Computed values

- atomic O adsorbed on hydroxylated α-Al2O3(0001), with 5.1 terminal OH and 5.1 bridging OH per nm², coverage of 0.73 nm⁻²: r2SCAN+rVV10 (remark: a bond of the surface opens) net Bader charge of the adsorbate -0.98 e, change in vacuum level on adsorption -0.49 eV, absolute value of the Hirshfeld magnetic moment on the adsorbate 0.00 Bohr magnetons
- reaction Ir(acac)(CO)2* → Ir(CH3C(O)CC(CH3)O)(CO)2* + H* on Ir(111) precovered with 1.2 acac per nm², 1.61 nm² cell, acac: acetylacetonate: harmonic transition-state theory on r2SCAN+rVV10//rev-vdW-DF2 (remark: the same calculation in rev-vdW-DF2 missed its lab check on clean surfaces' barriers; may be too fast, as any rise to the separated fragments isn't counted) log10 of the forward rate constant in s⁻¹ at 200 °C 5.5, log10 of the forward rate constant in s⁻¹ at 300 °C 6.7, log10 of the forward rate constant in s⁻¹ at 400 °C 7.5, log10 of the reactive sticking probability at 300 °C, assuming no blocking by the layer 0.0